{"formula": "InGaZnO₄ (amorphous)", "case": "O atom (bonded to 1 In and 2 Ga; 2.83 Å from the defect) at an O vacancy (charge 0; the missing O was bonded to 3 In and 1 Ga; nearest metals In at 1.5 Å, In at 2.1 Å, Ga at 2.5 Å, In at 2.8 Å and Ga at 3.5 Å)", "xc": "LAK on r²SCAN geometries", "remark": "such values missed their lab check; a learned potential made the glass", "oxygen-17 quadrupolar coupling C_Q [MHz]": 4.78}